| Compound | Space group | System | Functional | Remark | Result |
|---|---|---|---|---|---|
| Cs<sub>3</sub>FrBr<sub>4</sub> | Cmmm, orthorhombic | -2.25% biaxial strain in the (010) plane, other dimensions held | PBEsol | - | E(ε) − E(0) 5.590 meV atom⁻¹; average in-plane stress (tensile positive) -0.909 GPa |
| rock-salt tin(II) selenide | - | -1.2% uniaxial strain along [110] | BEEF-vdW | - | E(ε) − E(0) 0.726 meV atom⁻¹; σ (uniaxial, tension positive) -0.667 GPa |
| Al<sub>2</sub>In<sub>2</sub>CaBaTe<sub>8</sub> | P422, tetragonal | -3% biaxial strain in the (001) plane, other dimensions held | r²SCAN | - | E(ε) − E(0) 12.21 meV atom⁻¹; average in-plane stress (tensile positive) -1.956 GPa |
| ordered In<sub>0.25</sub>Ga<sub>0.75</sub>N | R3m, rhombohedral | +1.5% shear strain between [1-100] and [11-20] | r2SCAN+D4 | - | E(ε) − E(0) 0.902 meV atom⁻¹; shear stress τ 1.571 GPa |
| Ge<sub>2</sub>Si | P3m1, trigonal | -2.25% biaxial strain in the (0001) plane, other dimensions held | GFN1-xTB (tight binding) | - | E(ε) − E(0) 14.37 meV atom⁻¹; average in-plane stress (tensile positive) -4.588 GPa |
| zinc aluminate spinel | Fd-3m, cubic | -1.5% uniaxial strain along [110] | mBEEF | - | E(ε) − E(0) 2.044 meV atom⁻¹; σ (uniaxial, tension positive) -4.745 GPa |
| InCl2Br | C2/m | +4.5% shear strain between [010] and [001] | r2SCAN+D3(BJ) | - | E(ε) − E(0) 1.400 meV atom⁻¹; shear stress τ 0.353 GPa |
| β-cristobalite-type GeO2 | I-42d | +1% biaxial strain in the (001) plane | WC | - | E(ε) − E(0) 0.085 meV atom⁻¹; average in-plane stress (tensile positive) 0.333 GPa |
| Lu<sub>2</sub>Ac<sub>2</sub>Te<sub>5</sub>S | Cm, monoclinic | -1.6% biaxial strain in the (010) plane | r²SCAN | - | E(ε) − E(0) 5.441 meV atom⁻¹; average in-plane stress (tensile positive) -1.679 GPa |
| AlGaScN<sub>3</sub> | P3m1, trigonal | +1% uniaxial strain along [1-100] | OFR2 | - | E(ε) − E(0) 1.085 meV atom⁻¹; σ (uniaxial, tension positive) 3.677 GPa |
| Cd<sub>2</sub>Pb<sub>2</sub>S<sub>3</sub>Te | Cm, monoclinic | -0.8% uniaxial strain along [010] | PET-MAD-S 1.6 (machine-learned potential) | - | E(ε) − E(0) 0.380 meV atom⁻¹; σ (uniaxial, tension positive) -0.573 GPa |
| Zr8AgAuIn2 | C2/m | +2% biaxial strain in the (001) plane | HSE06 | doubtful | E(ε) − E(0) 6.159 meV atom⁻¹ |
| wurtzite cadmium selenide | - | -1% biaxial strain in the (10-10) plane | PET-OMat-S (machine-learned potential) | - | E(ε) − E(0) 1.253 meV atom⁻¹; average in-plane stress (tensile positive) -0.678 GPa |
| ordered AlP<sub>0.5</sub>Sb<sub>0.5</sub> | P-4m2, tetragonal | -2% biaxial strain in the (110) plane | MACE-MPA-0 (machine-learned potential) | - | E(ε) − E(0) 6.462 meV atom⁻¹; average in-plane stress (tensile positive) -2.112 GPa |
| In<sub>3</sub>Hg<sub>3</sub>As<sub>2</sub>PSe<sub>3</sub> | Cm, monoclinic | +4.5% biaxial strain in the (010) plane | PET-MAD-S 1.6 (machine-learned potential) | - | E(ε) − E(0) 34.09 meV atom⁻¹; average in-plane stress (tensile positive) 4.118 GPa |
| WCs<sub>2</sub>O<sub>2</sub>S<sub>2</sub> | C2/c, monoclinic | -2.25% biaxial strain in the (001) plane, other dimensions held | r²SCAN | - | E(ε) − E(0) 4.129 meV atom⁻¹; average in-plane stress (tensile positive) -1.080 GPa |
| AgAuCl<sub>6</sub> | R-3, rhombohedral | -1% biaxial strain in the (0001) plane | r²SCAN | - | E(ε) − E(0) 0.339 meV atom⁻¹; average in-plane stress (tensile positive) -0.230 GPa |
| cubic sodium antimonide | Fm-3m, cubic | -0.5% uniaxial strain along [001] | vdW-DF-cx | - | E(ε) − E(0) 0.029 meV atom⁻¹; σ (uniaxial, tension positive) -0.067 GPa |
| GaIn<sub>4</sub>AsSb<sub>4</sub> | Imm2, orthorhombic | +2.4% biaxial strain in the (001) plane, other dimensions held | PBEsol | - | E(ε) − E(0) 11.14 meV atom⁻¹; average in-plane stress (tensile positive) 2.195 GPa |
| SnPbIn<sub>2</sub>Rb<sub>2</sub> | P4mm, tetragonal | +3.6% shear strain between [001] and [110] | PBEsol | - | E(ε) − E(0) 1.015 meV atom⁻¹; shear stress τ 0.260 GPa |
| Zn<sub>2</sub>Hg<sub>2</sub>CdSe<sub>5</sub> | I-4m2, tetragonal | +2% biaxial strain in the (001) plane, other dimensions held | r²SCAN | - | E(ε) − E(0) 7.416 meV atom⁻¹; average in-plane stress (tensile positive) 2.146 GPa |
| MgPb5SSe5 | P2/m | +3% biaxial strain in the (001) plane | PET-OMat-S (machine-learned potential) | - | E(ε) − E(0) 9.792 meV atom⁻¹; average in-plane stress (tensile positive) 1.813 GPa |
| ordered Mg<sub>0.75</sub>Zn<sub>0.25</sub>O | C2/m, monoclinic | -0.8% biaxial strain in the (010) plane | PBEsol | - | E(ε) − E(0) 1.642 meV atom⁻¹; average in-plane stress (tensile positive) -2.976 GPa |
| Li2MgSiTe4 | No. 121 | ε_[100] = +2%, uniaxial | LDA | - | E(ε) − E(0) 0.763 meV atom⁻¹; σ (uniaxial, tension positive) 0.444 GPa |